Calculated properties

| formula | space group | method | remark | total magnetic moment per atom [μ_B/atom] |
|---|---|---|---|---|
| RbGd₃O₄F₂ | P2₁/m, monoclinic | r2SCAN+rVV10 | the magnetic order is undecided | 0.00 |